Within DFT-r2SCAN, Cs3AsTe4(011) surface in Pnma (remark: may be polar) is found to have a surface energy of 0.18 J/m².